DFT results

DFT-PBEsol gives RhCu₃ (space group Cmme, No. 67) (at 4 GPa) a lattice constant a of 2.649 Å, a lattice constant b of 4.317 Å, a lattice constant c of 16.90 Å, a density of 10.09 g/cm³, a mean distance to the nearest neighbour of 2.460 Å and a shortest distance from Cu to its first shell of neighbours of 2.434 Å.